Q: What does r2SCAN meta-GGA give for AuZn2 in C2/m?
A: The computed bandgap energy is 0.00 eV.

Task: estimate the r2SCAN0 result for trigonal Ga3P2As in P3m1, No. 156 (+3% biaxial strain in (0001), no Poisson relaxation).
Answer: computed bandgap energy 2.48 eV

Task: estimate the HSE06 hybrid DFT result for rhombohedral ordered Hg0.4Cd0.6S in R3m, No. 160 (using the Hg2Zn3S5 cell parameters).
Answer: computed bandgap energy 1.49 eV

Q: What does DFT-LDA give for InGa2AlAs4 in Amm2 (-2% uniaxial strain along [100]) (remark: doubtful: the gap is so narrow that the bands may be crossed or inverted)?
A: The computed bandgap energy is 0.06 eV.

Q: What does HSE06 hybrid DFT give for monoclinic Ta2WO8 in Cm, No. 8 ((001) in-plane biaxial strain of +1.5%)?
A: The computed bandgap energy is 2.75 eV.

Task: estimate the r2SCAN+D4 result for ZnAl2O4 spinel in Fd-3m, No. 227 (-2.25% axial strain in the [110] direction).
Answer: computed bandgap energy 4.75 eV

Q: What does mBEEF give for δ-Al3Ni2 in P-3m1 (-2% uniaxial strain along [11-20])?
A: The computed bandgap energy is 0.00 eV.

Task: estimate the DFT-LDA result for rhombohedral Bi2Ga2AlSb5 in R3m, No. 160.
Answer: computed bandgap energy 0.00 eV

Q: What does r2SCAN+rVV10 give for rhombohedral Al5N2As2Sb in R3m, No. 160?
A: The computed bandgap energy is 0.00 eV.

Task: estimate the HSE12s result for tetragonal Ir2CoNiGe8 in I4/mmm, No. 139.
Answer: computed bandgap energy 0.00 eV

Q: What does vdW-DF2 give for Y2WN4 in Fddd?
A: The computed bandgap energy is 1.21 eV.

Task: estimate the HSE06 hybrid DFT result for orthorhombic Y2Se2Te in Immm, No. 71.
Answer: computed bandgap energy 2.21 eV

Task: estimate the evGW0@r2SCAN result for AsNO in Cc.
Answer: computed bandgap energy 5.06 eV

Task: estimate the evGW0@r2SCAN result for rhombohedral CsPbBr3 in R-3c, No. 167 ((0001) in-plane biaxial strain of +3%).
Answer: computed bandgap energy 3.34 eV

Q: What does HSE06 hybrid DFT give for Ga7N3Sb4 in R3?
A: The computed bandgap energy is 0.55 eV.

Q: What does HSE06+D3(BJ) give for rhombohedral BaS2O6 in R3, No. 146 (using the CaS2O6 cell parameters)?
A: The computed bandgap energy is 7.46 eV.